the reaction Ru(acac)2* → Ru(acac)* + acac* on Ru(0001), acac: acetylacetonate / RPBE//rev-vdW-DF2 (remark: this method puts whole depositions too far uphill) / reaction energy (each species adsorbed separately) -1.00 eV
elementary step Mo(CH2CHCH2)(CO)* + * → Mo(CH2CHCH2)* + CO* on Mo(321) / RPBE//rev-vdW-DF2 (remark: this method puts whole depositions too far uphill) / reaction energy (each species adsorbed separately) 0.31 eV